{"formula": "added carbon atom in amorphous W₆₄B₂₀N₁₆", "case": "in one cell, at the highest saddle of the easiest endless path, with nearby atoms B 1.57, B 1.66, W 2.07, W 2.09, W 2.18 Å away", "xc": "DFT-r2SCAN", "remark": "a learned potential made the glass; no mode is imaginary here, as the unstable one also moves the host", "ω_min of the three C vibrational modes in the frozen-host approximation [cm⁻¹]": 485, "ν2 of C (fixed host, ν1 ≤ ν2 ≤ ν3) [cm⁻¹]": 600, "ω_max of the three C vibrational modes in the frozen-host approximation [cm⁻¹]": 786}